Calculated properties

MgCd₄O₅ (#87), -1% (100) biaxial strain / HSE (remark: without LO-TO splitting) / highest optical phonon frequency at Γ: 453 cm^-1